Simulation summary

We ran SevenNet-0 (machine-learned potential) on intermetallic ZrRh₆Al in P4/mmm (ε_biax = +2% in the (001) plane) and found that its energy relative to the unstrained structure is 3.820 meV atom⁻¹ and its mean in-plane normal stress in the tension-positive convention is 1.972 GPa.
When cadmium mercury sulfide (Cd₂Hg₃S₅) in R3m (+1.2% strain applied along the [11̄00] axis) is calculated with r²SCAN, the energy relative to the unstrained structure is 0.487 meV atom⁻¹ and the uniaxial normal stress (compression negative) is 0.553 GPa.
We ran vdW-DF on ZrO2 in P42/nmc (+1.5% shear strain between [100] and [001]) and found that its energy relative to the unstrained structure is 0.089 meV atom⁻¹ and its stress in shear is 0.182 GPa.
We ran GGA-PBEsol on plattnerite (plumbic oxide) (ε_biax = -0.5% in the (110) plane) and found that its energy relative to the unstrained structure is 0.861 meV atom⁻¹ and its mean in-plane normal stress in the tension-positive convention is -1.861 GPa.
We ran GGA-PBEsol on SiSn in P3̄m1 (-2% strain applied along the [112̄0] axis) and found that its energy relative to the unstrained structure is 3.584 meV atom⁻¹ and its uniaxial normal stress (compression negative) is -2.146 GPa.
When ZrTiTa2N4 in Pmm2 (+2% biaxial strain in the (001) plane, other dimensions held) is calculated with PET-OMAD-S (machine-learned potential), the energy relative to the unstrained structure is 16.72 meV atom⁻¹ and the mean in-plane normal stress in the tension-positive convention is 12.24 GPa.
When In₂AlPAs₂ in Pm (+2% strain along [001], no Poisson relaxation) is calculated with GGA-PBEsol, the energy relative to the unstrained structure is 3.758 meV atom⁻¹ and the uniaxial normal stress (compression negative) is 2.367 GPa.
We ran rVV10 on Sb₂AsS₂ in C2/m (ε_biax = +1.5% in the (001) plane) and found that its energy relative to the unstrained structure is 2.309 meV atom⁻¹ and its mean in-plane normal stress in the tension-positive convention is 0.935 GPa.
When intermetallic Pd₂In₃ in P3̄m1 (ε_biax = -2% in the (101̄0) plane) is calculated with r²SCAN (remark: doubtful), the energy relative to the unstrained structure is 9.622 meV atom⁻¹.
When intermetallic VReFe₄ in F4̄3m (ε_biax = -2% in the (001) plane) is calculated with LDA, the energy relative to the unstrained structure is 14.73 meV atom⁻¹ and the mean in-plane normal stress in the tension-positive convention is -10.84 GPa.
We ran MEAM (force field) on intermetallic Fe₃CoMn₂ in C2/m (ε_biax = -1.6% in the (001) plane) and found that its energy relative to the unstrained structure is 3.853 meV atom⁻¹ and its mean in-plane normal stress in the tension-positive convention is -3.426 GPa.
When Si₂C₃ in Imma (ε_biax = +2.4% in the (010) plane) is calculated with r2SCAN+D3(BJ), the energy relative to the unstrained structure is 23.82 meV atom⁻¹ and the mean in-plane normal stress in the tension-positive convention is 13.95 GPa.
We ran PET-MAD-S 1.6 (machine-learned potential) on foordite tin niobate (-3.6% strain along [100], no Poisson relaxation) and found that its energy relative to the unstrained structure is 9.534 meV atom⁻¹ and its uniaxial normal stress (compression negative) is -6.612 GPa.
When barium strontium oxide (BaSrO₂) in P6̄m2 (-1% strain applied along the [112̄0] axis) is calculated with AM05, the energy relative to the unstrained structure is 0.578 meV atom⁻¹ and the uniaxial normal stress (compression negative) is -1.014 GPa.
When intermetallic Rh₄CuAl₅ in P4/mmm (ε_biax = +2.4% in the (001) plane) is calculated with PET-OMat-S (machine-learned potential), the energy relative to the unstrained structure is 9.118 meV atom⁻¹ and the mean in-plane normal stress in the tension-positive convention is 4.199 GPa.
When Ag3Cu5 in P2/m (-1.5% biaxial strain in the (001) plane) is calculated with r²SCAN, the energy relative to the unstrained structure is 1.810 meV atom⁻¹ and the mean in-plane normal stress in the tension-positive convention is -1.253 GPa.
We ran GFN1-xTB (tight binding) on Si3GeSn2 in P3m1 (-2% biaxial strain in the (0001) plane) and found that its energy relative to the unstrained structure is 7.068 meV atom⁻¹ and its mean in-plane normal stress in the tension-positive convention is -1.908 GPa.
When L12-ordered Au₃Cu (ε_biax = +1% in the (111) plane) is calculated with PET-MAD-S 1.6 (machine-learned potential), the energy relative to the unstrained structure is 1.386 meV atom⁻¹ and the mean in-plane normal stress in the tension-positive convention is 1.304 GPa.
When Ga2TeSe4 in I4/m (+2% uniaxial strain along [001]) is calculated with PET-MAD-S 1.6 (machine-learned potential), the energy relative to the unstrained structure is 2.427 meV atom⁻¹ and the uniaxial normal stress (compression negative) is 1.458 GPa.
We ran SevenNet-l3i5 (machine-learned potential) on intermetallic MgLaNi₂Ga₂ in P3̄m1 (ε_biax = +0.8% in the (0001) plane) and found that its energy relative to the unstrained structure is 1.155 meV atom⁻¹ and its mean in-plane normal stress in the tension-positive convention is 1.273 GPa.
When β-trilithium tantalate (-2% strain applied along the [100] axis) is calculated with GGA-PBEsol, the energy relative to the unstrained structure is 1.270 meV atom⁻¹ and the uniaxial normal stress (compression negative) is -1.976 GPa.
We ran SevenNet-l3i5 (machine-learned potential) on IrPtNi3Al5 in P4mm (-1.2% biaxial strain in the (001) plane) and found that its energy relative to the unstrained structure is 1.002 meV atom⁻¹ and its mean in-plane normal stress in the tension-positive convention is -1.082 GPa.
When calcium silver antimonide (CaAgSb) in Pnma (ε_biax = +1% in the (001) plane) is calculated with r2SCAN+D4+SOC, the energy relative to the unstrained structure is 1.384 meV atom⁻¹ and the mean in-plane normal stress in the tension-positive convention is 0.876 GPa.
We ran r²SCAN on Ca2Ga2O5 in Ima2 (-2% biaxial strain in the (001) plane) and found that its energy relative to the unstrained structure is 9.738 meV atom⁻¹ and its mean in-plane normal stress in the tension-positive convention is -6.309 GPa.